half-Heusler DyPtBi was studied in GGA-PBE (remark: doubtful: the result may have an error that comes from the set-up or the analysis), where its density of states within about 0.2 eV of the Fermi energy equals 2.690 states/eV per atom, its mean Fermi speed equals 0.581 10⁵ m/s and its spin polarisation in the vicinity of the Fermi level equals -91.27 %.
Ag2Cu2Al (space group R3m) (-1.6% biaxial strain in the (0001) plane) was studied in GGA-PBE, where its density of states within about 0.2 eV of the Fermi energy equals 0.280 states/eV per atom.
CoAuCu2Sn4 (space group P3m1) (under 1.5 GPa pressure) was studied in LDA, where its density of states within about 0.2 eV of the Fermi energy equals 0.386 states/eV per atom.
Within GGA-PBE, B2 TiAl (space group Pm-3m) is found to have a density of states within about 0.2 eV of the Fermi energy of 1.194 states/eV per atom, a mean Fermi speed of 2.702 10⁵ m/s and a ΔE relative to the CuPt-type structure of -75.96 meV/atom.
A 2D sheet of ReMoSe4 was studied in r²SCAN, where its density of states within about 0.2 eV of the Fermi energy equals 0.504 states/eV per atom.
Ge (germanium) was studied in GFN1-xTB (tight binding), where its density of states within about 0.2 eV of the Fermi energy equals 0.023 states/eV per atom, its Hill-averaged shear modulus G_H equals 33.22 GPa, its modulus of elasticity (Hill average) equals 85.94 GPa, its energy relative to the lonsdaleite phase equals -7.99 meV/atom, its polycrystalline Poisson's ratio ν (Hill average) equals 0.294 and its empirically estimated Vickers hardness equals 5.016 GPa. Experimentally, it has a shear modulus of 54.8 GPa, a Young's modulus of 130.3 GPa (298 K, quasi-isotropic), a Poisson's ratio of 0.28 and a Knoop hardness of 780 kgf/mm² (diamond, 300 K).
Within r²SCAN, WSiC2 (space group P63mc) is found to have a density of states within about 0.2 eV of the Fermi energy of 0.335 states/eV per atom.
Within r²SCAN, a sheet of TiPtS2Te2 is found to have a density of states within about 0.2 eV of the Fermi energy of 0.307 states/eV per atom.
Within GGA-PBEsol, ScPdSn (space group F-43m) is found to have a density of states within about 0.2 eV of the Fermi energy of 0.938 states/eV per atom, a mean Fermi speed of 3.352 10⁵ m/s, a Hill-averaged shear modulus G_H of 34.93 GPa, a modulus of elasticity (Hill average) of 94.34 GPa, a single-crystal elastic constant C11 of 155.9 GPa and a single-crystal elastic constant C12 of 79.74 GPa.
CeRu2Si2 (space group I4/mmm) (-1% biaxial strain parallel to (100)) was studied in GGA-PBE, where its density of states within about 0.2 eV of the Fermi energy equals 1.058 states/eV per atom and its largest atomic spin magnetic moment equals 0.000 μ_B.
Within GGA-PBEsol, Dy3AlN (space group Pm-3m) is found to have a density of states within about 0.2 eV of the Fermi energy of 4.747 states/eV per atom, a spin polarisation in the vicinity of the Fermi level of -94.78 % and a largest atomic spin magnetic moment of 4.682 μ_B.
Within GGA-PBE, a 2D sheet of VTe2 (vanadium(IV) telluride) (remark: doubtful) is found to have a density of states within about 0.2 eV of the Fermi energy of 0.600 states/eV per atom and a spin polarisation in the vicinity of the Fermi level of 2.02 %.
NbGaP (space group P-62m) was studied in GGA-PBEsol, where its density of states within about 0.2 eV of the Fermi energy equals 0.505 states/eV per atom.
TiTaO4 (space group Cmmm) was studied in LDA, where its density of states within about 0.2 eV of the Fermi energy equals 0.593 states/eV per atom and its largest atomic spin magnetic moment equals 0.000 μ_B.
VTeF2 (space group P4/mmm) was studied in LDA+U (remark: not the ground state), where its density of states within about 0.2 eV of the Fermi energy equals 0.344 states/eV per atom, its mean Fermi speed equals 5.009 10⁵ m/s, its spin polarisation in the vicinity of the Fermi level equals -1.91 % and its largest atomic spin magnetic moment equals 1.860 μ_B.
Cu3Au-type TiZn3 (+1% strain applied along the [110] axis) was studied in GGA-PBEsol, where its density of states within about 0.2 eV of the Fermi energy equals 0.756 states/eV per atom, its mean Fermi speed equals 3.559 10⁵ m/s, its strain energy per atom equals 0.169 meV/atom and its uniaxial normal stress (compression negative) equals 0.597 GPa.
Within r²SCAN, CaSnPb2 (space group P4/mmm) is found to have a density of states within about 0.2 eV of the Fermi energy of 0.330 states/eV per atom.
Within GFN1-xTB (tight binding), SnSi7 (space group P3m1) (using the GeSi7 cell parameters) is found to have a density of states within about 0.2 eV of the Fermi energy of 0.096 states/eV per atom.
Within AM05, W2MoCrN4 (space group P-3m1) (uniaxial [0001] strain of -3%, laterally clamped) (remark: doubtful: the average over energy may be far from the value at the Fermi level itself, and can even change the other way) is found to have a density of states within about 0.2 eV of the Fermi energy of 0.447 states/eV per atom.
Within LDA, In2NSb (space group P3m1) is found to have a density of states within about 0.2 eV of the Fermi energy of 0.393 states/eV per atom.
GdCuAl3 (space group I4mm) was studied in PW91, where its density of states within about 0.2 eV of the Fermi energy equals 0.283 states/eV per atom, its spin polarisation in the vicinity of the Fermi level equals -16.55 % and its largest atomic spin magnetic moment equals 6.981 μ_B.
Ag2PbSi (space group P6_3/mmc) was studied in r²SCAN, where its density of states within about 0.2 eV of the Fermi energy equals 0.316 states/eV per atom.
SrGaSi2 (space group P4/mmm) (under 0.5 GPa pressure) was studied in PBE+SOC, where its density of states within about 0.2 eV of the Fermi energy equals 0.517 states/eV per atom.
HfMoCN (space group P3m1) (-2% biaxial strain in the (0001) plane) was studied in GGA-PBE, where its density of states within about 0.2 eV of the Fermi energy equals 0.349 states/eV per atom and its mean Fermi speed equals 3.654 10⁵ m/s.
Ta3Al5 (space group Pmmm) ([010]–[100] shear strain: +5.4%) was studied in optB86b-vdW, where its density of states within about 0.2 eV of the Fermi energy equals 0.492 states/eV per atom.
NiCo2Si3 (space group P4/mmm) was studied in r²SCAN, where its density of states within about 0.2 eV of the Fermi energy equals 0.616 states/eV per atom.
Within PBEsol+U, TeMoO6 (space group P4/mmm) (under 7.5 GPa pressure) (remark: doubtful) is found to have a density of states within about 0.2 eV of the Fermi energy of 0.078 states/eV per atom.
Within GGA-PBEsol, Au7Zn (space group P2/m) (-1.5% strain applied along the [010] axis) is found to have a density of states within about 0.2 eV of the Fermi energy of 0.302 states/eV per atom, a strain energy per atom of 1.295 meV/atom and a uniaxial normal stress (compression negative) of -1.405 GPa.
NbSeF2 (space group P4/mmm) (on the lattice of NbSF2) was studied in SCAN, where its density of states within about 0.2 eV of the Fermi energy equals 0.516 states/eV per atom and its mean Fermi speed equals 4.752 10⁵ m/s.
A 2D sheet of NbTe2 (niobium(IV) telluride) was studied in r²SCAN+rVV10, where its density of states within about 0.2 eV of the Fermi energy equals 0.978 states/eV per atom and its average two-dimensional elastic modulus E_2D equals 64.39 N/m.
WVO4 (space group Cmmm) was studied in GGA-PBE, where its density of states within about 0.2 eV of the Fermi energy equals 0.442 states/eV per atom, its spin polarisation in the vicinity of the Fermi level equals 58.78 % and its largest atomic spin magnetic moment equals 1.673 μ_B.
CsCl-type ZrRu (under 10 GPa pressure) was studied in GGA-PBEsol, where its density of states within about 0.2 eV of the Fermi energy equals 0.294 states/eV per atom, its mean Fermi speed equals 6.821 10⁵ m/s and its melting temperature T_m equals 2666 K. Experimentally, ZrRu (CsCl type, Pm-3m) at ambient pressure has a melting point of 2100 °C.